Simulation summary

Formula & Symmetry & Method & Remark & Energy of formation [eV per atom] \\
\hline
monoclinic Ag$_5$NiSn$_2$ & #6 & DFT (PBE) & doubtful: it includes the strain energy of another functional's geometry & 0.05 \\
trigonal Co$_7$Pd$_3$ & #156 & DFT (PBE) & - & 0.08 \\
cubic F$_6$Na$_2$Pd & #225 & DFT (r2SCAN) & - & -2.17 \\
trigonal Hg$_3$MgO$_6$Zn$_2$ & #156 & DFT (PBEsol) & doubtful: it includes the strain energy of another functional's geometry & -0.99 \\